According to PBEsol, WCo$_2$Ag (space group P4/mmm) (fixed TaCo$_2$Ag cell) has an avg. NN distance r$_{NN}$ of 2.593 Å and a ⟨d⟩ from the W site to its 12 NNs of 2.661 Å.
At the PBEsol level, hexagonal PtSn (-3.6% biaxial strain parallel to (0001), zero out-of-plane strain) shows an avg. NN distance r$_{NN}$ of 2.668 Å, a shortest Pt nearest-neighbour distance of 2.668 Å and a distance from platinum to the furthest atom in its first coordination sphere of 2.721 Å.
At the PBEsol level, Ni$_3$Ti$_2$S$_2$ (space group R$\bar{3}$m) (fixed Ni$_3$Sn$_2$S$_2$ cell) shows an avg. NN distance r$_{NN}$ of 2.342 Å and a d$_{avg}$ (Ti site to first-shell neighbours) of 2.709 Å.
At the PBEsol level, FeP$_2$ (space group Pnnm) (fixed RuP$_2$ cell) shows an avg. NN distance r$_{NN}$ of 2.327 Å and a ⟨d⟩ from the Fe site to its 6 NNs of 2.331 Å.
At the PBEsol level, ScInAlN3 (space group P3m1) (+3% uniaxial strain along [0001], other dimensions held) shows an avg. NN distance r$_{NN}$ of 2.189 Å, a shortest In nearest-neighbour distance of 2.295 Å and a distance from indium to the furthest atom in its first coordination sphere of 2.332 Å.
According to PBEsol, HfNbSi (space group P3m1) (fixed HfMoSi cell) has an avg. NN distance r$_{NN}$ of 2.517 Å and a ⟨d⟩ from the Nb site to its 3 NNs of 2.471 Å.
According to PBEsol, ordered In$_{0.25}$Al$_{0.75}$P (space group R3m) (fixed InAl$_3$As$_4$ cell) has an avg. NN distance r$_{NN}$ of 2.468 Å and a ⟨d⟩ from the P site to its 4 NNs of 2.505 Å.
According to PBEsol, MgBe2N2 (space group P-3m1) (+1% uniaxial strain along [0001], other dimensions held) has an avg. NN distance r$_{NN}$ of 1.859 Å, a shortest Be nearest-neighbour distance of 1.770 Å and a distance from beryllium to the furthest atom in its first coordination sphere of 1.807 Å.
According to PBEsol, half-Heusler ZrCoSb (fixed ZrCoBi cell) has an avg. NN distance r$_{NN}$ of 2.659 Å and a ⟨d⟩ from the Sb site to its 4 NNs of 2.659 Å.
At the PBEsol level, Mg$_2$SiO$_4$ (space group Fd$\bar{3}$m) (+1.6% biaxial strain parallel to (001), zero out-of-plane strain) shows an avg. NN distance r$_{NN}$ of 1.794 Å, a shortest O nearest-neighbour distance of 1.684 Å and a distance from oxygen to the furthest atom in its first coordination sphere of 1.684 Å.
At the PBEsol level, NaTiSe$_2$ (space group R$\bar{3}$m) (fixed NaTiS$_2$ cell) shows an avg. NN distance r$_{NN}$ of 2.564 Å and a ⟨d⟩ from the Se site to its 3 NNs of 2.512 Å.
At the PBEsol level, delafossite AgInO$_2$ (+1% biaxial strain parallel to (0001), zero out-of-plane strain) shows an avg. NN distance r$_{NN}$ of 2.102 Å, a shortest Ag nearest-neighbour distance of 2.074 Å and a distance from silver to the furthest atom in its first coordination sphere of 2.074 Å.
According to PBEsol, Na$_2$Zn (space group I4/mcm) (fixed Na$_2$Au cell) has an avg. NN distance r$_{NN}$ of 2.964 Å and a ⟨d⟩ from the Zn site to its 10 NNs of 3.001 Å.
At the PBEsol level, AuGa (space group P213) (on the lattice of PdGa) shows an avg. NN distance r$_{NN}$ of 2.568 Å and a ⟨d⟩ from the Au site to its 13 NNs of 2.804 Å.
According to PBEsol, SrGaSiH (space group P3m1) (remark: doubtful) has an avg. NN distance r$_{NN}$ of 2.097 Å.
According to PBEsol, Al$_4$AsBi$_3$ (space group P$\bar{4}$m2) (fixed Al$_4$AsSb$_3$ cell) has an avg. NN distance r$_{NN}$ of 2.599 Å and a ⟨d⟩ from the Bi site to its 4 NNs of 2.665 Å.
According to PBEsol, CuAu-ordered Ga$_{0.5}$Al$_{0.5}$As (space group P$\bar{4}$m2) (+2.4% biaxial strain parallel to (110), zero out-of-plane strain) has an avg. NN distance r$_{NN}$ of 2.500 Å, a shortest As nearest-neighbour distance of 2.498 Å and a distance from arsenic to the furthest atom in its first coordination sphere of 2.506 Å.
According to PBEsol, RuVN$_2$ (space group P$\bar{6}$m2) (fixed TaVN$_2$ cell) has an avg. NN distance r$_{NN}$ of 2.090 Å and a ⟨d⟩ from the Ru site to its 6 NNs of 2.243 Å.
According to PBEsol, NbFe2Al (space group Fm-3m) (on the lattice of NbRu2Al) has an avg. NN distance r$_{NN}$ of 2.652 Å and a ⟨d⟩ from the Fe site to its 8 NNs of 2.652 Å.
According to PBEsol, zinc-blende CdTe (space group F-43m) (+2% biaxial strain in the (001) plane, other dimensions held) has an avg. NN distance r$_{NN}$ of 2.849 Å, a shortest Te nearest-neighbour distance of 2.849 Å and a distance from tellurium to the furthest atom in its first coordination sphere of 2.849 Å.
According to PBEsol, YOs2 (space group P63/mmc) (on the lattice of ZrOs2) has an avg. NN distance r$_{NN}$ of 2.703 Å and a ⟨d⟩ from the Y site to its 16 NNs of 3.073 Å.
At the PBEsol level, ordered GaP$_{0.5}$As$_{0.5}$ (space group P$\bar{4}$m2) (fixed Al$_2$PAs cell) shows an avg. NN distance r$_{NN}$ of 2.406 Å and a ⟨d⟩ from the Ga site to its 4 NNs of 2.414 Å.
At the PBEsol level, antifluorite Li$_2$Se (+1.5% biaxial strain parallel to (001), zero out-of-plane strain) shows an avg. NN distance r$_{NN}$ of 2.601 Å, a shortest Se nearest-neighbour distance of 2.601 Å and a distance from selenium to the furthest atom in its first coordination sphere of 2.601 Å.
According to PBEsol, Li$_2$RhAl (space group F$\bar{4}$3m) (fixed Li$_2$AgAl cell) has an avg. NN distance r$_{NN}$ of 2.696 Å and a ⟨d⟩ from the Rh site to its 8 NNs of 2.696 Å.